DFT results

tetragonal Hf$_5$Te$_4$(100) on top of monoclinic GdNbO$_4$(010) was studied in r²SCAN+rVV10, where its shortest interfacial contact distance equals 2.13 angstrom and its potential step due to the interface dipole equals -0.13 eV.
face-centered cubic Ag(100) on top of cubic SiC$_2$N$_4$(100) was studied in r²SCAN+rVV10, where its shortest interfacial contact distance equals 2.27 angstrom and its potential step due to the interface dipole equals -2.30 eV.
monoclinic Ta$_2$O$_5$(100) on top of SiO$_2$(101) (P4$_1$2$_1$2) was studied in r²SCAN+rVV10, where its shortest interfacial contact distance equals 1.62 angstrom.
Pm-3m VRh3(110) on F-43m GaP(110) was studied in r²SCAN+rVV10, where its shortest interfacial contact distance equals 2.25 angstrom and its potential step due to the interface dipole equals -1.07 eV.